{"formula": "amorphous-phase GeS₂", "case": "reaction Ge-S + HBr → Ge-Br + H-S of one molecule with one Ge-S bond, at one 2.21 Å bond picked for a low transition state, with the attacked Ge bonded to 4 S, and the leaving S to 2 Ge at an angle of 99° to the bond", "xc": "transition-state theory on r2SCAN+rVV10", "remark": "not checked against measurements; a learned potential made the glass; the attacked bond doesn't fully break; no tunnelling or back reaction", "log10 prefactor (s⁻¹, incl. ZPE term, 25 °C)": 12.6, "log10 of the reaction rate constant k in s⁻¹ at 400 °C, starting from the molecular precursor state beside the bond": 9.1, "log10 of the number of reactions per bond per second at 400 °C when equilibrated with the gas at 1 bar": 5.2, "log10 prefactor (s⁻¹, incl. ZPE term, 400 °C)": 12.5, "log10 of the reaction rate constant k in s⁻¹ at 900 °C, starting from the molecular precursor state beside the bond": 10.5, "log10 of the number of reactions per bond per second at 900 °C when equilibrated with the gas at 1 bar": 5.5}
{"formula": "borosilicate glass with four B to 15 Si (modelled as Si30B8O72)", "case": "reaction B-O + HCl → B-Cl + H-O of one molecule with one B-O bond, at one 1.37 Å bond picked as typical, with the attacked B bonded to 3 O, and the leaving O to 1 B and 1 Si at an angle of 131° to the bond", "xc": "transition-state theory on r2SCAN+rVV10", "remark": "not checked against measurements; the glass is a bond-switching model; the highest of 2 saddles; no tunnelling or back reaction", "log10 prefactor (s⁻¹, incl. ZPE term, 25 °C)": 12.3, "log10 of the reaction rate constant k in s⁻¹ at 400 °C, starting from the molecular precursor state beside the bond": 4.6, "log10 of the number of reactions per bond per second at 400 °C when equilibrated with the gas at 1 bar": -1.3, "log10 prefactor (s⁻¹, incl. ZPE term, 400 °C)": 12.2, "log10 of the reaction rate constant k in s⁻¹ at 900 °C, starting from the molecular precursor state beside the bond": 7.8, "log10 of the number of reactions per bond per second at 900 °C when equilibrated with the gas at 1 bar": 1.5}
{"formula": "amorphous-phase MgSiO₃", "case": "reaction Si-O + H2 → Si-H + H-O of one molecule with one Si-O bond, at one 1.73 Å bond picked as typical, with the attacked Si bonded to 4 O, and the leaving O to 2 Si and 1 Mg at angles of 94° and 158° to the bond", "xc": "transition-state theory on r2SCAN+rVV10", "remark": "not checked against measurements; a learned potential made the glass; other bonds change too; rough, as the saddle's unstable mode wasn't resolved; a higher saddle may lie on the way; no tunnelling or back reaction", "log10 prefactor (s⁻¹, incl. ZPE term, 25 °C)": 13.8, "log10 prefactor (s⁻¹, incl. ZPE term, 400 °C)": 13.5, "log10 prefactor (s⁻¹, incl. ZPE term, 900 °C)": 13.3}
{"formula": "amorphous-phase As₂Se₃", "case": "reaction As-Se + H2 → As-H + H-Se of one molecule with one As-Se bond, at one 2.52 Å bond picked for a low product, with the attacked As bonded to 3 Se, and the leaving Se to 2 As at an angle of 87° to the bond", "xc": "transition-state theory on r2SCAN+rVV10", "remark": "not checked against measurements; a learned potential made the glass; no tunnelling or back reaction", "log10 prefactor (s⁻¹, incl. ZPE term, 900 °C)": 11.8}
{"formula": "amorphous GeO2", "case": "reaction Ge-O + HBr → Ge-Br + H-O of one molecule with one Ge-O bond, at one 1.75 Å bond picked as typical, with the attacked Ge bonded to 4 O, and the leaving O to 2 Ge at an angle of 135° to the bond", "xc": "transition-state theory on r2SCAN+rVV10", "remark": "not checked against measurements; a learned potential made the glass; other bonds change too; the highest of 2 saddles; rough, as the saddle's unstable mode wasn't resolved; the attacked bond doesn't fully break; no tunnelling or back reaction", "log10 prefactor (s⁻¹, incl. ZPE term, 25 °C)": 9.3, "log10 of the reaction rate constant k in s⁻¹ at 400 °C, starting from the molecular precursor state beside the bond": 2.6, "log10 of the number of reactions per bond per second at 400 °C when equilibrated with the gas at 1 bar": -0.6, "log10 prefactor (s⁻¹, incl. ZPE term, 400 °C)": 10.1, "log10 of the reaction rate constant k in s⁻¹ at 900 °C, starting from the molecular precursor state beside the bond": 6.0, "log10 of the number of reactions per bond per second at 900 °C when equilibrated with the gas at 1 bar": 1.7}
{"formula": "carbon-doped oxide (SiCOH) with one CH3 for every three Si (amorphous Si₃₀C₁₀O₅₅H₃₀ model)", "case": "reaction Si-CH3 + CH3OH → Si-OCH3 + CH4 of one molecule with one Si-CH3 bond, at one 1.84 Å bond picked as typical, with the attacked Si bonded to 3 O and 1 C, and the leaving C to 3 H and 1 Si at angles of 109°, 111° and 112° to the bond", "xc": "transition-state theory on r2SCAN+rVV10", "remark": "not checked against measurements; the glass is a bond-switching model; no tunnelling or back reaction", "log10 prefactor (s⁻¹, incl. ZPE term, 900 °C)": 13.1}
{"formula": "silicon-rich hydrogenated amorphous silicon nitride (SiN:H) with 13% H (modelled as Si52N56H16)", "case": "reaction Si-H + H2 → Si-H + H2 of one molecule with one Si-H bond, at one 1.49 Å bond picked for a low transition state, with the attacked Si bonded to 1 H, 2 N and 1 Si, and the leaving H to 1 Si", "xc": "transition-state theory on r2SCAN+rVV10", "remark": "not checked against measurements; the glass is a bond-switching model; other bonds change too; no tunnelling or back reaction", "log10 prefactor (s⁻¹, incl. ZPE term, 25 °C)": 10.2, "log10 of the reaction rate constant k in s⁻¹ at 400 °C, starting from the molecular precursor state beside the bond": -4.2, "log10 of the number of reactions per bond per second at 400 °C when equilibrated with the gas at 1 bar": -7.3, "log10 prefactor (s⁻¹, incl. ZPE term, 400 °C)": 10.1, "log10 of the reaction rate constant k in s⁻¹ at 900 °C, starting from the molecular precursor state beside the bond": 1.7, "log10 of the number of reactions per bond per second at 900 °C when equilibrated with the gas at 1 bar": -1.4}
{"formula": "amorphous-phase InGaZnO₄", "case": "reaction Ga-O + CH3OH → Ga-OCH3 + H-O of one molecule with one Ga-O bond, at one 1.84 Å bond picked for a low transition state, with the attacked Ga bonded to 4 O, and the leaving O to 3 Ga at angles of 114° and 152° to the bond", "xc": "transition-state theory on r2SCAN+rVV10", "remark": "not checked against measurements; a learned potential made the glass; other bonds change too; includes the molecule's move from another atom, where it may react more easily; the attacked bond doesn't fully break; a higher saddle may lie on the way; no tunnelling or back reaction", "log10 prefactor (s⁻¹, incl. ZPE term, 25 °C)": 14.0, "log10 prefactor (s⁻¹, incl. ZPE term, 400 °C)": 13.1, "log10 prefactor (s⁻¹, incl. ZPE term, 900 °C)": 12.8}